DFT results

PET-OMat-S (machine-learned potential) gives a neutral Ge monovacancy (VGe) in Cu₂LaGe₂ (I4/mmm, No. 139) (25-atom supercell, elemental reference states) a defect formation enthalpy ΔHf of 1.93 eV. LAK gives S substituting for Se in Cu2TlSe2 (I4/mmm) (10% S) an electronic density of states near the Fermi level (within about 0.4 eV) of 0.494 states/eV per atom. r²SCAN+D3(BJ)-ATM gives a free-standing 2D crystal of Bi₃SbTe₆ (Cm, No. 8) (1L) (remark: doubtful: it includes the strain energy of another functional's geometry) a formation energy per atom of -0.18 eV/atom. GGA-PBEsol predicts that ordered AlP₀.₆Sb₀.₄ (I-4m2, No. 119) has a lowest optical phonon frequency at Γ (imaginary shown as negative) of 54.19 cm⁻¹. GGA-PBE predicts that Al₃NbTi₂ (P-3m1, No. 164) has an electronic density of states near the Fermi level (within about 0.2 eV) of 0.639 states/eV per atom. GGA-PBEsol predicts that a neutral Zn monovacancy (VZn) (14-fold site) in Zn₁₂Sc (C2/m, No. 12) (periodic cell with 26 atoms) has an electronic density of states near the Fermi level (within about 0.4 eV) of 0.300 states/eV per atom. rSCAN predicts that a neutral In monovacancy (VIn) (site 2 of 4) in GaIn₂AsSb₂ (Pm, No. 6) (24-atom supercell, elemental reference states) (remark: doubtful: it includes the strain energy of another functional's geometry) has a defect formation enthalpy ΔHf of 3.13 eV. GGA-PBE predicts that SnSi₅ (Amm2, No. 38) has a V/N of 22.6 A^3/atom.